Calculated properties

Within DFT-r2SCAN, an O atom (bonded to 2 In and 2 Zn at 2.02 to 2.39 Å) in amorphous In-Ga-Zn oxide (In:Ga:Zn = 3:1:2) (defect-free, quenched sample 5) (remark: such values missed their lab check; a learned potential made the glass) is found to have a ¹⁷O C_Q of 4.36 MHz and an asymmetry parameter η of the electric field gradient tensor of 0.75. Within r²SCAN with semicore states, an O atom (bonded to 2 In and 2 Zn at 1.97 to 2.35 Å) in amorphous InGaZnO4 cooled from the melt at 270 K/ps (defect-free, quenched sample 4) (remark: such values missed their lab check; a learned potential made the glass) is found to have a ¹⁷O C_Q of 2.82 MHz.